Q: What does r²SCAN give for Ag2CuPuO6 (silver copper plutonium oxide) [#12]?
A: The Ag local moment is -0.07 Bohr magnetons, the Cu local moment is 0.09 Bohr magnetons and the Pu local moment is 1.27 Bohr magnetons.

Task: estimate the r²SCAN result for intermetallic YAg8 [#139].
Answer: reflectance at 450 nm 55 %, reflectance at 550 nm 75 %, reflectance at 633 nm 80 % and reflectance at 650 nm 80 %

Task: estimate the r²SCAN result for KS2AtO8 [#12].
Answer: average volume per atom 16.6 Å3/atom

Task: estimate the r²SCAN result for YFe2Si3 (yttrium iron silicide) [#63].
Answer: largest spin magnetic moment in an atom-centered sphere 1.52 Bohr magnetons

Task: estimate the r²SCAN result for intermetallic Ni6ZnAl [#123].
Answer: net spin moment 0.29 μ_B/atom

Q: What does r²SCAN give for Th4Si3S [#139]?
A: The shortest Th–Si bond length is 2.98 Å and the shortest Th–S bond length is 2.99 Å.

Task: estimate the r2SCAN+rVV10 result for Rb2LiYCl6 (rubidium lithium yttrium chloride) [#225].
Answer: calculated smallest valence-to-conduction band separation at the same k-point 5.44 eV

Q: What does r2SCAN+rVV10 give for KFe4HC13O13 [#9]?
A: The shortest C–O bond length is 1.15 Å, the shortest Fe–H bond length is 1.64 Å, the shortest Fe–C bond length is 1.73 Å and the shortest K–O bond length is 2.70 Å.

Q: What does r²SCAN give for intermetallic AcMg2In2 [#139]?
A: The N(EF) including spin-orbit coupling is 0.32 per eV per atom.

Task: estimate the r²SCAN result for intermetallic Rb3KZn2Sn2 [#6].
Answer: Vzz(K) -0.65 ×10²¹ V/m², ηQ(K) 0.83, magnitude of the K quadrupole coupling constant 0.947 MHz, frequency of the uppermost K NQR line 0.525 MHz, Vzz(Zn) -13.0 ×10²¹ V/m² and ηQ(Zn) 0.29

Task: estimate the r²SCAN result for intermetallic Hf2CuAg [#99].
Answer: N(EF) including spin-orbit coupling 0.54 per eV per atom

Task: estimate the r2SCAN+U result for Ba2Sr2La2Cu6O13 [#42].
Answer: net spin moment 0.00 μ_B/atom

Q: What does r2SCAN+rVV10 give for CdInIBr4 [#12]?
A: The average volume per atom is 39.4 Å3/atom.

Task: estimate the r²SCAN result for intermetallic CaMg4Pt2 [#136].
Answer: 3d-projected local density of states at the Fermi level per eV per calcium atom 0.37 and 5d-projected local density of states at the Fermi level per eV per platinum atom 0.13

Task: estimate the r2SCAN+rVV10 result for C4H6O6 [P-1].
Answer: hole eff. mass (19° from [10−1]) 2.5 m₀, hole eff. mass (23° from [110]) 13 m₀ and hole eff. mass (16° from [1−11]) 22 m₀

Q: What does r²SCAN give for intermetallic CsRb2KAu4 [#166]?
A: The shortest K–Au bond length is 3.42 Å, the shortest Rb–Au bond length is 3.45 Å and the shortest Cs–Au bond length is 3.60 Å.

Q: What does r2SCAN+rVV10 shifted to the HSE06 gap give for K2ThI2Br4 [#139]?
A: The no(589 nm) is 1.89 and the nc(589 nm) is 1.93.

Task: estimate the r²SCAN result for Hf2Ta5Co6 [R-3m].
Answer: DOS at the Fermi level 0.88 per eV per atom

Task: estimate the r²SCAN result for Cu4Zn5 [I4/mmm].
Answer: energy width ΔE of the hyperbolic window 0.00 eV and avg. Im ε_inter for λ from 800 to 2500 nm 6.8

Q: What does r²SCAN give for Y2IrZn [Fm-3m]?
A: The reflectance at 450 nm is 38 %, the reflectance at 550 nm is 31 %, the reflectance at 633 nm is 32 % and the reflectance at 650 nm is 37 %.

Task: estimate the r2SCAN+rVV10 result for CsEr2Ag3Te5 (cesium erbium silver telluride) [#63].
Answer: compression modulus 40 GPa

Task: estimate the r²SCAN result for intermetallic LaY2Co4Ga2 [#12].
Answer: μ_0M_s 0.36 T and electron spin polarisation at εF -18 %

Task: estimate the r2SCAN+rVV10 result for Sr2YInTe5 (strontium yttrium indium telluride) [#36].
Answer: calculated smallest valence-to-conduction band separation at the same k-point 1.26 eV and calculated Eg (with SOC) 1.02 eV

Task: estimate the r2SCAN+rVV10 result for W(BO3)2 [#12].
Answer: average volume per atom 11.8 Å3/atom

Q: What does r²SCAN give for CrPa4O10 (chromium protactinium oxide) [#2]?
A: The average volume per atom is 13.1 Å3/atom.

Task: estimate the r2SCAN+U result for Li4NiSbO6 [#5].
Answer: unsigned on-site spin magnetic moment (Ni, w/ SOC) 0.98 Bohr magnetons

Q: What does r²SCAN give for intermetallic Sr5Cu2Ga [#140]?
A: The calculated band gap Eg is 0.00 eV.

Task: estimate the r²SCAN result for intermetallic ZrCoCuAl [#216].
Answer: position of the reflectivity dip 400 nm and reflectance at the dip minimum 40 %

Q: What does r2SCAN+rVV10 give for KNiUTe3 (potassium nickel uranium telluride) [#63]?
A: The potassium 3p occupation number per atom is 6.0, the K 3p-band center vs. EF (occupied states) is -14.40 eV, the nickel 3d occupation number per atom is 8.8, the Ni 3d-band center vs. EF (occupied states) is -1.61 eV, the uranium 6d occupation number per atom is 2.6 and the uranium 5f occupation number per atom is 3.0.

Q: What does r²SCAN give for CaScF5 [C2/c]?
A: The formation energy per atom is -4.22 eV/atom.

Task: estimate the r2SCAN+rVV10 result for RbAgHfSeS2 [#11].
Answer: E_above_hull 0.0 meV/atom, crystal binding energy relative to isolated atoms 4.60 eV/atom, ρ_calc 5.82 g/cc and ΔEf with SOC -1.343 eV/atom

Q: What does r2SCAN shifted to the HSE06 gap give for orthorhombic antimony(III) oxide [#56]?
A: The static index of refraction (electronic only) is 2.16, the clamped-ion dielectric permittivity ε(∞) is 4.68, the real part of the complex refractive index at 589 nm is 2.25, the static electronic birefringence is 0.154, the optical anisotropy Δn (589 nm) is 0.177 and the Abbe number (νd) is 17.
When Sb2O3 (Pccn) is measured, the refractive index is 2.35 (orthorhombic, at 589 nm) and the size of the birefringence is 0.17 (valentinite, single crystal).